Calculated properties

Compound, System, Theory, Remark, Result
β-Si₃N₄(0001) with surface group densities of 6.0 nm⁻² for NH₂ and 6.0 nm⁻² for NH, "etch step (*N)2(*NH)SiF + HF(g) + MeOH(g) → (*N)2SiF2···*NH2 + CH3OH(g) (HF adding across the Si-N back bond (to *NH), with MeOH as the proton's relay), 1.50 nm² surface cell", HSE06-D3(BJ)//r2SCAN+rVV10 with a ωB97M-V cluster correction, not checked against measurements, energy change on co-adsorbing the two unreacted molecules (negative means bound) -1.43 eV; energy of reaction for infinitely separated reactants and products 0.21 eV; reaction energy from separated reactants to adsorbed products -0.42 eV; E_des of the gaseous product 0.62 eV
amorphous SiO2 with 4.1 OH per nm², "etch step (*O)SiF3 + HCl(g) + H2O(g) → *OH + H2O(g) + SiClF3(g) (HCl breaking the last Si-O back bond, with H2O as the proton's relay; once the site has reacted with 2 HF), at a site where one Si atom starts bonded to F at 1.56, F at 1.57, F at 1.57, O at 1.60 Å, 1.45 nm² cell", HSE06-D3(BJ)//r2SCAN+rVV10, "not checked against measurements; a proton is already shared or passed in the adsorbed state; one patch of a glass that a learned potential made; one site of one small amorphous model; the surface is metastable, as it has a lower form", "total co-adsorption energy of the two molecules in the initial state, negative for binding -0.95 eV"